Simulation summary

We ran ωB97M-V/SMD//B3LYP-D4 with no outer waters on Ti(C5H7O2)2(H2O)2²⁺ (aq) (octahedral, singlet, ligand bound by 4 carbonyl O; ligand, in any protonation state: acetylacetonate) and found that its intrinsic atomic orbital charge on Ti is 1.58 e, its mean intrinsic atomic orbital charge per acetylacetonate ligand is -0.03 e, its mean intrinsic atomic orbital charge per water ligand is 0.24 e and its intrinsic atomic orbital charge on the most positive H is 0.458 e.